{"formula": "La2 Mg1 P2", "sg": "P4/mbm, #127", "xc": "HSE12s", "calculated E_gap [eV]": 0.0}
{"formula": "Hg1 S1 Se2 Zn2", "sg": "Cm, #8", "case": "(010) slab, 6.0 Å thick film", "xc": "r²SCAN+D4+SOC", "calculated E_gap [eV]": 1.9}